According to RPBE on rescaled r2SCAN geometries, the Al_Mo–F_Mo pair (with F off-center) in molybdenum (Im-3m) (108-site supercell, 1.91 Å apart, on lattice sites 3.15 Å apart, sharing 4 host neighbours, F beside 4 Mo) (remark: the same calculation in r2SCAN missed its lab check on indium's pairs in Cu and Ag; may include binding to the vacancy beside F) has a binding energy (positive if they attract) of 0.085 eV. At the rev-vdW-DF2//r2SCAN+rVV10 level, an inhibitor layer of phenol (bound by phenol + OH* → C6H5O* + H2O) on a-Al2O3 with a surface OH coverage of 7.2 per nm² (1.11 nm² cell) (remark: r2SCAN+rVV10 missed its lab check on layers' densities and losses; one patch of a glass that a learned potential made; the slab has a lower form) shows a saturation coverage (until sites run out or further molecules gain over 0.7 eV less than the first) of 3.6 molecules per nm². At the LAK on r2SCAN geometries level, a Zn atom (neighbours O at 1.92, 1.92 and 2.00 Å; nearest metal Ga at 2.68 Å; 1.82 Å from the defect) at an O vacancy (charge +1; the missing O was bonded to 1 Ga and 2 Zn; nearest metals Ga at 1.6 Å, Zn at 1.8 Å, Zn at 2.3 Å, Ga at 3.1 Å and Ga at 3.5 Å) in amorphous Ga-Zn-O with Ga:Zn = 1:1 (remark: a learned potential made the glass; this form is never the stable one in HSE06) shows a net s spin on the atom (in its PAW sphere) of 0.017 electrons, a net p spin on the atom (in its PAW sphere) of 0.040 electrons and a net d spin on the atom (in its PAW sphere) of 0.022 electrons. At the HSE06 level, the vacancy-fluorine pair (V_O–F_O) in monoclinic hafnium oxide (charge 0, spin 1/2, on the O site with 4 Hf at a mean 2.20 Å and the O site with 3 Hf at a mean 2.08 Å, about C1 symmetry, nucleus: Hf with 6 O at 2.03 to 2.28 Å, 3.28 Å from the atom with the most spin) (remark: hardly checked against measurements for such a metal; the orbital term is left out, and may be large; the isotropic part lacks core polarization) shows a principal ¹⁷⁷Hf hyperfine value (smallest in size) of 0.89 MHz, a principal ¹⁷⁷Hf hyperfine value (middle in size) of -4.58 MHz and a principal ¹⁷⁷Hf hyperfine value (largest in size) of -10.2 MHz. According to r2SCAN-D4//ωB97X-D3(BJ), the gas-phase dissociative electron attachment e⁻ + B(tBu)Cl2 → B(tBu)Cl + Cl⁻ (remark: not checked against measurements) has a thermochemical threshold energy at 0 K of 1.51 eV. At the HSE06 level, interstitial nitrogen (N_i) in cubic indium oxide (charge 0, spin 1/2, about C1 symmetry, nucleus: In with 6 O at 2.12 to 2.34 Å and 1 N at 2.13 Å, 2.13 Å from the atom with the most spin) shows a quadrupole coupling eQVzz/h of ¹¹⁵In of -221 MHz, a field-gradient asymmetry η of 0.10, a net spin on the atom (in its Voronoi cell) of -0.002 electrons, a net s spin on the atom (in its PAW sphere) of -0.003 electrons and a net p spin on the atom (in its PAW sphere) of -0.003 electrons. At the transition-state theory on RPBE//r2SCAN+rVV10 level, the etch step (*N)2(*NH)SiBr + HF(g) → (*N)2(*NH)SiF + HBr(g) (HF replacing Br) on β-Si3N4(0001) with surface group densities of 6.0 nm⁻² for NH2 and 6.0 nm⁻² for NH (1.50 nm² cell) (remark: r2SCAN+rVV10 missed its lab check on barriers) shows a log10 of the rate of crossing the barrier in s⁻¹ (from the gas at 1 Torr, per free site, 250 °C) of -5.3, a log10 of the rate of crossing the barrier in s⁻¹ (from the gas at 1 Torr, per free site, 600 °C) of -1.7, a log10 of the rate constant of crossing the barrier in s⁻¹ (from the adsorbed state, 25 °C) of -8.8, a log10 of the rate constant of crossing the barrier in s⁻¹ (from the adsorbed state, 250 °C) of 0.8 and a log10 of the rate constant of crossing the barrier in s⁻¹ (from the adsorbed state, 600 °C) of 6.0. According to RPBE//rev-vdW-DF2, the reaction H2* + Cl* → HCl* + H* on Si-terminated TaSi2(10-12) (remark: not checked against measurements) has a reaction energy (each species adsorbed separately) of 0.69 eV. According to PBE0-D3(BJ), gaseous AlMe2(OtBu) has a Al-C distance (centre to ligand) of 1.953 Å, a Al-O distance (centre to ligand) of 1.693 Å, an intrinsic atomic orbital charge on the central Al of 1.25 e and a Bader charge on the central Al of 2.36 e. According to rev-vdW-DF2, the reaction AlH(acac)* → Al(acac)* + H* on Co(0001) (acac: acetylacetonate) (remark: this method puts whole depositions too far uphill) has a reaction energy (each species adsorbed separately) of -0.11 eV. According to RPBE at r2SCAN's lattice, the antimony-carbon pair (Sb_Si–C_Si) in silicon (charge -1, Cs but nearly C3v symmetry, local vibrational mode: the highest of 2) has a harmonic wavenumber (64-site cell, one k-point) of 763 cm-1. According to r2SCAN-D4//ωB97X-D3(BJ), the gas-phase dissociation Zr(allyl)Cl3 → ZrCl3 + allyl (remark: not checked against measurements) has a bond dissociation energy at 0 K of 2.57 eV. At the LAK on r2SCAN geometries level, a Zn atom (neighbours O at 1.90, 1.90, 2.00 and 2.05 Å; nearest metal Zn at 2.54 Å; 3.83 Å from the defect) at interstitial H (charge 0; as H on metal; nearest metals Zn at 2.2 Å, In at 2.5 Å, In at 2.6 Å, In at 2.9 Å and Zn at 3.0 Å) in amorphous In-Zn-O with In:Zn = 1:2 (remark: a learned potential made the glass; the structure isn't a minimum in HSE06; this form is never the stable one in HSE06) shows a net s spin on the atom (in its PAW sphere) of 0.002 electrons, a net p spin on the atom (in its PAW sphere) of 0.003 electrons and a net d spin on the atom (in its PAW sphere) of 0.003 electrons. According to scalar-relativistic r2SCAN, the Bi–Bi pair (neutral atoms, isolated) (lowest electronic state found, head-on collision, by centre-of-mass energy) (remark: not checked against measurements) has a distance of closest approach (at 300 eV) of 1.100 Å, a distance of closest approach (at 1000 eV) of 0.835 Å and a distance of closest approach (at 3000 eV) of 0.620 Å. According to CCSD(T)//PBE0-D3(BJ), the gas-phase reaction RuF5 + NH3 → RuF4(NH2) + HF (remark: not checked against measurements) has a reaction enthalpy at 298 K of -107.9 kJ/mol. According to r2SCAN+rVV10, the reaction O-H* + Si(NCO)4 → O-Si(NCO)3* + HNCO on a-SiO2 with a surface OH coverage of 4.1 per nm² (1.45 nm² cell) (remark: one patch of a glass that a learned potential made; the slab has a lower form) has a H-N distance at the transition state (a bond that the reaction forms) of 1.34 Å, a Si-O distance at the transition state (a bond that the reaction forms) of 1.80 Å, a H-O distance at the transition state (a bond that the reaction forms) of 1.03 Å, a O-H distance at the transition state (a bond that the reaction breaks, shorter of two) of 1.14 Å, a O-H distance at the transition state (a bond that the reaction breaks, longer of two) of 1.48 Å and a Si-N distance at the transition state (a bond that the reaction breaks) of 1.82 Å.